{"compound": "amorphous indium gallium zinc oxide (In:Ga:Zn = 2:1:1 in atomic ratio) with interstitial hydrogen", "system": "sample mean", "method": "HSE06 (relaxed in HSE06)", "remark": "a learned potential made the glass; not checked against measurements; the RPA puts such levels lower in energy", "energy below the CB edge at which the formation energies of the most stable +1 site and the most stable -1 site cross (hydride only for charge -1) [eV]": -0.96}
{"compound": "hydrogen interstitial (H_i) in amorphous In-Zn oxide with In:Zn = 2:1", "system": "168-atom cell, configuration 5", "method": "hybrid DFT (HSE06)", "remark": "a learned potential made the glass; not checked against measurements; the RPA puts such levels lower in energy", "energy below the CB edge at which the formation energies of the most stable +1 site and the most stable -1 site cross (hydride only for charge -1) [eV]": -1.12}